## Na(N2H4)2(BH4) [Cc]
DFT (r2SCAN) results
conduction-band density-of-states effective mass: 2.3 m_0
conduction-band effective DOS at 300 K: 8.5e+19 cm⁻³
energy separation to the next conduction band: 0.22 eV
effective mass of holes: 11 m_0
m*_DOS,h: 13 m_0
effective density of states in the valence band at 300 K: 1.2e+21 cm⁻³

## Tl2PuGeSe4 [P2/m, #10]
r2SCAN+rVV10 results
conduction-band density-of-states effective mass: 9.1 m_0
conduction-band effective DOS at 300 K: 6.9e+20 cm⁻³
energy of the next same-spin conduction band above the lowest conduction band: 0.01 eV
effective mass of holes: 0.58 m_0
m*_DOS,h: 0.95 m_0
effective density of states in the valence band at 300 K: 2.3e+19 cm⁻³

## DyHoO2Te [P21/m]
DFT (r2SCAN) results
conduction-band density-of-states effective mass: 1.1 m_0
conduction-band effective DOS at 300 K: 2.9e+19 cm⁻³
energy separation to the next conduction band: 0.00 eV
effective mass of holes: 0.57 m_0
m*_DOS,h: 2.1 m_0
effective density of states in the valence band at 300 K: 7.6e+19 cm⁻³

## RbCuO2 [Cmcm, #63]
DFT (r2SCAN) results
conduction-band density-of-states effective mass: 4.6 m_0
conduction-band effective DOS at 300 K: 2.5e+20 cm⁻³
energy separation to the next conduction band: 0.00 eV
effective mass of holes: 3.0 m_0
m*_DOS,h: 8.5 m_0
effective density of states in the valence band at 300 K: 6.2e+20 cm⁻³